DFT results

Formula & Symmetry & Theory & Result \\
\hline
K2PtF6 & P-3m1 & r2SCAN & d$_{NN}$(Pt–F) 1.95 Å; d$_{NN}$(K–F) 2.80 Å \\
Au$_2$(Se$_6$)(AsF$_6$)$_2$ & P$\bar{1}$, No. 2 & r2SCAN+rVV10 & d$_{NN}$(As–F) 1.74 Å; nearest-neighbour Se–Se distance 2.36 Å; d$_{NN}$(Au–Se) 2.42 Å \\
FrSn$_2$Cl$_5$ & I4/mcm, No. 140 & r2SCAN+rVV10 & d$_{NN}$(Sn–Cl) 2.58 Å; d$_{NN}$(Fr–Cl) 3.59 Å \\
Sc4CoSb & C2/c & r2SCAN & d$_{NN}$(Sc–Co) 2.60 Å; d$_{NN}$(Sc–Sb) 3.01 Å \\
CsSCN & Pnma & r2SCAN+rVV10 & d$_{NN}$(C–N) 1.18 Å; d$_{NN}$(C–S) 1.63 Å; d$_{NN}$(Cs–N) 3.13 Å \\
Ca$_5$Co$_2$Sc$_2$O$_{12}$ & C2, No. 5 & r2SCAN+U & d$_{NN}$(Co–O) 1.86 Å; d$_{NN}$(Sc–O) 2.05 Å; d$_{NN}$(Ca–O) 2.32 Å \\
LaPd7P2 & I4/mmm & r2SCAN & d$_{NN}$(Pd–P) 2.42 Å; d$_{NN}$(La–Pd) 2.88 Å \\
AlCu$_2$Cl$_6$ & P$\bar{1}$, No. 2 & r2SCAN+U+rVV10 & d$_{NN}$(Al–Cl) 2.15 Å; d$_{NN}$(Cu–Cl) 2.17 Å \\
BaNiRuP2 & I-4m2 & r2SCAN & d$_{NN}$(Ni–P) 2.29 Å; d$_{NN}$(Ru–P) 2.29 Å; d$_{NN}$(Ba–P) 3.37 Å \\
ordered Mg$_{0.5}$Zn$_{0.5}$Te & I$\bar{4}$2d, No. 122 & r2SCAN+rVV10 & d$_{NN}$(Zn–Te) 2.65 Å; d$_{NN}$(Mg–Te) 2.78 Å \\
C$_{28}$H$_{26}$FeN$_4$O$_{18}$ & P$\bar{1}$, No. 2 & r2SCAN+rVV10 & d$_{NN}$(H–O) 0.98 Å; d$_{NN}$(N–H) 1.05 Å; d$_{NN}$(H–C) 1.08 Å; d$_{NN}$(C–O) 1.22 Å; nearest-neighbour C–C distance 1.37 Å; d$_{NN}$(Fe–O) 2.01 Å \\
K2Np2PuSe6 & C2/m & r2SCAN+rVV10 & d$_{NN}$(Pu–Se) 2.88 Å; d$_{NN}$(Np–Se) 2.90 Å; d$_{NN}$(K–Se) 3.31 Å \\
Sr$_2$Zn$_5$Ga & Cmcm, No. 63 & r2SCAN & nearest-neighbour Zn–Zn distance 2.56 Å; d$_{NN}$(Zn–Ga) 2.60 Å; d$_{NN}$(Sr–Zn) 3.19 Å \\
LaRuRhAs$_2$ & I$\bar{4}$m2, No. 119 & r2SCAN & d$_{NN}$(Rh–As) 2.43 Å; d$_{NN}$(Ru–As) 2.43 Å; d$_{NN}$(La–As) 3.29 Å \\
La$_2$Rh$_4$GaSi$_3$ & P$\bar{4}$m2, No. 115 & r2SCAN & d$_{NN}$(Rh–Si) 2.43 Å; d$_{NN}$(Rh–Ga) 2.50 Å; d$_{NN}$(La–Rh) 3.19 Å \\
V$_7$B$_4$C$_4$ & Immm, No. 71 & r2SCAN & nearest-neighbour B–B distance 1.73 Å; d$_{NN}$(V–C) 1.93 Å; d$_{NN}$(V–B) 2.18 Å \\
CeThN2Te & I4mm & r2SCAN & d$_{NN}$(Ce–N) 2.29 Å; d$_{NN}$(Th–N) 2.34 Å; d$_{NN}$(Th–Te) 3.56 Å \\
Ba4Au & I41/amd & r2SCAN & d$_{NN}$(Ba–Au) 3.21 Å \\
Ca$_4$YAg$_5$ & P4/mmm, No. 123 & r2SCAN & d$_{NN}$(Y–Ag) 3.09 Å; d$_{NN}$(Ca–Ag) 3.17 Å \\
CrFe$_2$B$_4$ & Immm, No. 71 & r2SCAN & nearest-neighbour B–B distance 1.70 Å; d$_{NN}$(Fe–B) 2.08 Å; d$_{NN}$(Cr–B) 2.27 Å \\
Ni$_2$Ru & C2/m, No. 12 & r2SCAN & nearest-neighbour Ni–Ni distance 2.45 Å; nearest-neighbour Ru–Ru distance 2.52 Å \\
Au$_6$InGe$_2$ & C2/m, No. 12 & r2SCAN & d$_{NN}$(Au–Ge) 2.57 Å; nearest-neighbour Au–Au distance 2.76 Å; d$_{NN}$(Au–In) 2.76 Å \\
La$_3$Pt & Cmcm, No. 63 & r2SCAN & d$_{NN}$(La–Pt) 2.98 Å \\
La6IrSb2 & P-62m & r2SCAN+rVV10 & d$_{NN}$(La–Ir) 2.97 Å; d$_{NN}$(La–Sb) 3.39 Å \\